DFT results

Crystal	Space group	System	Theory	Result
O1-NiO2	P-3m1	n-type conduction	HSE06 + spin-orbit coupling	Seebeck coefficient α for a doping density of 1e+18/cm³ at 900 K -788 μV K⁻¹; Seebeck coefficient α for a doping density of 1e+19/cm³ at 900 K -590 μV K⁻¹; Seebeck coefficient α for a doping density of 1e+20/cm³ at 900 K -393 μV K⁻¹; Seebeck coefficient α for a doping density of 1e+21/cm³ at 900 K -207 μV K⁻¹
Ag2MgSiS4	I-42m	n-type conduction	HSE06 + spin-orbit coupling	Seebeck coefficient α for a doping density of 1e+18/cm³ at 300 K -320 μV K⁻¹; Seebeck coefficient α for a doping density of 1e+19/cm³ at 300 K -141 μV K⁻¹; Seebeck coefficient α for a doping density of 1e+20/cm³ at 300 K -38 μV K⁻¹